Calculated properties

| Compound | System | Functional | Remark | net atomic charge of the reacting Zn in the TS from Bader analysis [e] | net atomic charge of the reacting O in the TS from Bader analysis [e] | net atomic charge of the reacting F in the TS from Bader analysis [e] | net atomic charge of the reacting H in the TS from Bader analysis [e] |
|---|---|---|---|---|---|---|---|
| adsorbate-free wurtzite-type ZnO(10-10) | etch step *ZnF + HF(g) → *ZnF-F + H (on 1 O), where F is shared with Zn (HF splitting its H-F bond; once the site has reacted with 1 HF), supercell cross-section 1.34 nm² | r2SCAN+rVV10 | charges from the smooth valence density | 1.36 | -1.29 | -0.77 | 0.68 |